Simulation summary

With r2SCAN + transition-state theory, we obtain for low-density a-InGaZnO4 (5.24 g/cm³) with interstitial H (168-atom sample no. 3) (remark: a learned potential made the glass; not checked against measurements) a proton-to-deuteron diffusion coefficient ratio at 100 °C of 1.2, a proton-to-deuteron diffusion coefficient ratio at 200 °C of 1.2, a proton-to-deuteron diffusion coefficient ratio at 300 °C of 1.2 and a proton-to-deuteron diffusion coefficient ratio at 400 °C of 1.3.
With r2SCAN + transition-state theory, we obtain for interstitial hydrogen in amorphous indium gallium zinc oxide (In:Ga:Zn = 1:3:2) (168-atom sample no. 7) (remark: a learned potential made the glass; not checked against measurements) a proton-to-deuteron diffusion coefficient ratio at 100 °C of 1.1, a proton-to-deuteron diffusion coefficient ratio at 200 °C of 1.3, a proton-to-deuteron diffusion coefficient ratio at 300 °C of 1.3 and a proton-to-deuteron diffusion coefficient ratio at 400 °C of 1.4.
With r2SCAN + transition-state theory, we obtain for hydrogen interstitial (H_i) in amorphous In-Ga oxide with In:Ga = 1:1 (180-atom sample no. 1) (remark: a learned potential made the glass; not checked against measurements) a proton-to-deuteron diffusion coefficient ratio at 100 °C of 2.9, a proton-to-deuteron diffusion coefficient ratio at 200 °C of 1.9, a proton-to-deuteron diffusion coefficient ratio at 300 °C of 1.5 and a proton-to-deuteron diffusion coefficient ratio at 400 °C of 1.4.
With r2SCAN + transition-state theory, we obtain for interstitial H in amorphous In-Ga oxide (In:Ga = 1:5) (180-atom sample no. 4) (remark: a learned potential made the glass; not checked against measurements) a proton-to-deuteron diffusion coefficient ratio at 100 °C of 2.0, a proton-to-deuteron diffusion coefficient ratio at 200 °C of 1.7, a proton-to-deuteron diffusion coefficient ratio at 300 °C of 1.5 and a proton-to-deuteron diffusion coefficient ratio at 400 °C of 1.4.
Calculations on hydrogen interstitial in a-Ga2O3 (180-atom sample no. 2) with r2SCAN + transition-state theory (remark: a learned potential made the glass; not checked against measurements) yield a proton-to-deuteron diffusion coefficient ratio at 100 °C of 1.1, a proton-to-deuteron diffusion coefficient ratio at 200 °C of 1.2, a proton-to-deuteron diffusion coefficient ratio at 300 °C of 1.3 and a proton-to-deuteron diffusion coefficient ratio at 400 °C of 1.4.